When the reaction CH2* → CH* + H* on Si-terminated ZrSi2(021) (axes c < a < b) is calculated with optB88-vdW//rev-vdW-DF2 (remark: not checked against measurements), the Δ_rE for separately adsorbed species is -0.32 eV.

We ran ωB97M-V without VV10//ωB97X-D3(BJ) on gaseous GaF3(PMe3) (name: trifluoro(trimethylphosphine)gallium) (remark: not checked against measurements) and found that its average static electronic dipole polarizability is 13.1 Å³.